1. AlBPSb [Pm]: MS-B86bl (remark: doubtful: it includes the strain energy of another functional's geometry) heat of formation 0.02 eV atom⁻¹
2. monoclinic ordered AgBS0.5Se1.5 [C2], C2 order with 33% unlike pairs: HSE heat of formation -0.20 eV atom⁻¹
3. rhombohedral BiHgAsSe [R3m]: GGA-PBEsol heat of formation 0.03 eV atom⁻¹
4. monoclinic RuMnSi2 [P2_1]: GGA-PBEsol heat of formation -0.61 eV atom⁻¹
5. tetragonal CdFeHf2 [P4/mmm]: LDA heat of formation -0.21 eV atom⁻¹
6. tetragonal SnIn3Cu12 [P4/mmm]: LDA (remark: doubtful: it includes the strain energy of another functional's geometry) heat of formation 0.07 eV atom⁻¹
7. hexagonal Al2AuNi3 [P6/mmm]: GGA-PBEsol heat of formation -0.23 eV atom⁻¹
8. tetragonal TiPb2O3F2 [P4/nmm]: vdW-DF-C09 (remark: doubtful: it includes the strain energy of another functional's geometry) heat of formation -2.58 eV atom⁻¹
9. tetragonal Al4Ni3Ag [P4/mmm]: rMS-RPBEl heat of formation -0.52 eV atom⁻¹
10. tetragonal InCd4Ba2Si3 [P-4m2]: AM05 heat of formation -0.29 eV atom⁻¹
11. tetragonal InAg2BaSe4 [I-42m]: HSE heat of formation -0.85 eV atom⁻¹
12. La2Ni4AlSi3 [P-4m2]: GGA-PBEsol heat of formation -0.78 eV atom⁻¹
13. Au6Si [P4/mmm]: r²SCAN heat of formation 0.01 eV atom⁻¹
14. hexagonal Al2Ag3Sr [P6/mmm]: MS-PBEl heat of formation -0.29 eV atom⁻¹
15. rhombohedral Ga6InAs7 [R3m]: HSE heat of formation -0.44 eV atom⁻¹
16. ZnGe2O5 [C2/c]: GAM (remark: doubtful: it includes the strain energy of another functional's geometry) heat of formation -1.43 eV atom⁻¹
17. ZrCo2As2 [P-3m1]: HSE (remark: doubtful: it includes the strain energy of another functional's geometry) heat of formation -0.40 eV atom⁻¹
18. HgAl2Te4 [P-42m]: mBEEF heat of formation -0.49 eV atom⁻¹
19. rhombohedral CdAl5Ag9 [R3]: HSE heat of formation 0.02 eV atom⁻¹
20. orthorhombic MnOBr [Pmmn]: rVV10 heat of formation -1.40 eV atom⁻¹
21. orthorhombic Zr3CP [Cmcm]: r2SCAN-L (remark: doubtful: it includes the strain energy of another functional's geometry) heat of formation -1.13 eV atom⁻¹
22. LaCoPtSi2 [P4/nmm], spins ferromagnetic: GGA-PBEsol heat of formation -0.96 eV atom⁻¹
23. cubic LiCa [Pm-3m]: GGA-PBEsol heat of formation 0.01 eV atom⁻¹
24. orthorhombic NiFe6Mn [Pmm2]: PET-OMat-S (machine-learned potential) heat of formation 0.03 eV atom⁻¹